The (11-20) surface of CsRbY2Se4 in P-6m2 (8.4 Å film) was studied in SevenNet-0 (machine-learned potential), where its surface energy σ equals 0.41 J m-2. Within r2SCAN meta-GGA, a neutral Sr monovacancy (site 1 of 2) in Sr6SeTe5 in C2/m (36-atom cell, from the pure elements) is found to have an E_f of 6.51 eV. Sb4As2S3 in C2/m was studied in SevenNet-l3i5 (machine-learned potential) (remark: doubtful: it relaxed to a cell whose proportions differ from the given one's by over 8%), where its volume per atom equals 28.3 A^3/atom. Ga substituting for Al in FeAl in Pm-3m (1 in 16) was studied in PBEsol+DMFT, where its highest long-lived on-site d-electron moment in the paramagnetic (PM) phase equals 0.968 μ_B and its maximum instantaneous local moment of a d shell equals 1.895 μ_B. Ti5In11 in P4mm was studied in r2SCAN meta-GGA, where its density of electronic states g(E) within roughly 0.4 eV on either side of the Fermi level equals 0.502 states/eV per atom. Within DD-RSH-CAM, HfSn4Se10 in P-3m1 is found to have a computed largest eigenvalue gap in the neighborhood of the Fermi level of 1.438 eV and a computed energy of the lowest unoccupied state relative to the highest occupied state of 1.438 eV. MoB-type WB was studied in HSE06 hybrid DFT, where its density of electronic states g(E) within roughly 0.2 eV on either side of the Fermi level equals 0.241 states/eV per atom. Within r2SCAN+SOC, the (100) surface of Ba2Sr6Ca in C2/m (12.5 Å film) is found to have a workfunction of 2.47 eV. FePt4Pd4 in I4/mmm was studied in PET-OMat-S (machine-learned potential), where its G_VRH equals 61.16 GPa, its E_Hill equals 162.1 GPa, its c11 equals 263.1 GPa, its c12 equals 82.91 GPa, its c13 equals 125.6 GPa and its c33 equals 199.9 GPa. Fe3CoPt4 in P4/mmm was studied in HSE06 hybrid DFT, where its computed energy band gap equals 0.00 eV. Within r2SCAN meta-GGA, neutral B in an interstitial position in LaAu4Sb in F-43m (24-atom cell) is found to have a largest host-atom relaxation distance of 0.501 Å. A neutral Mg monovacancy in CaMgGe in P4/nmm (48-atom cell) was studied in r2SCAN meta-GGA, where its computed largest eigenvalue gap in the neighborhood of the Fermi level equals 0.387 eV and its computed energy of the lowest unoccupied state relative to the highest occupied state equals 0.000 eV. The (110) surface plane of HfZr4Zn5 in P4/mmm (7.0 Å film) was studied in r2SCAN meta-GGA, where its surface energy σ equals 1.83 J m-2. Neutral B in an interstitial position in Ir7In in Fm-3m (32-atom cell) was studied in r2SCAN meta-GGA, where its density of electronic states g(E) within roughly 0.4 eV on either side of the Fermi level equals 0.732 states/eV per atom. Sr2CaRuO6 in P21/c was studied in r2SCAN meta-GGA, where its lattice parameter a equals 5.735 Å, its unit-cell parameter b equals 5.834 Å and its unit cell dimension c equals 9.931 Å. A neutral Rh monovacancy in LaRhAsO in P4/nmm (32-atom cell) was studied in HSE06 hybrid DFT, where its density of electronic states g(E) within roughly 0.4 eV on either side of the Fermi level equals 0.296 states/eV per atom.